Calculated properties

Calculations on thermal ALD of NbSi2 on Si-terminated NbSi2(10-12) from Nb(CH3)3Cl2, then SiH2Cl2 (doses: 10 Pa for 2 s then 100 Pa for 10 s, with 5 s purges) with a mean-field microkinetic model on r2SCAN+rVV10//rev-vdW-DF2 (worse than guessing on published processes) (remark: this model missed its lab check; the model has no sink for the precursor's carbon, so any that stays limits growth; some by-products' volatility is assumed; saturation is unsure, as dense layers rebuild the surface; self-limited growth, with solid SiC favoured) yield a net Nb GPC at 400 °C of 1.9 atoms/nm² and a net Si GPC at 400 °C of 3.8 atoms/nm².